First-principles data

We ran LDA on r²SCAN+rVV10 geometries on a free-standing (110) film of 7 cation layers cut from tetragonal (P42/nmc) Hf0.5Zr0.5O2 (indexed on a 3.6 × 3.6 × 5.2 Å cell, Hf and Zr in alternate planes, bare) (remark: not checked against measurements; the film left that phase as it relaxed, and what it became depends on the search) and found that its magnitude of the vacuum-level offset between the two faces is 0.06 eV.